Crystal & Symmetry & Method & Result \\
\hline
AgBiSn$_2$Te$_4$ & P2/m & r²SCAN+rVV10 & n(Ag 4d) per atom summed over filled states 9.9; mean energy of the filled silver 4d states measured from the Fermi level -4.16 eV; n(Bi 6s) per atom summed over filled states 1.9; mean energy of the filled bismuth 6s states measured from the Fermi level -11.41 eV; n(Bi 6p) per atom summed over filled states 2.7; n(Sn 5s) per atom summed over filled states 1.9 \\
AsLa$_4$SnTe$_2$ & P2/m & r²SCAN+rVV10 & N_5s(E$_F$) of Te in states/(eV·Te atom) 0.002; N_5p(E$_F$) of Te in states/(eV·Te atom) 0.054 \\